Crystal; Symmetry; Functional; Result
palladium platinum fluoride PdPtF6; R-3, No. 148; PBEsol; DOS within ~0.2 eV of EF 1.198 states/eV per atom
hafnium titanium oxide HfTi3O8; Cmmm, No. 65; PET-OMat-S (machine-learned potential); atomic volume 11.2 Å³/atom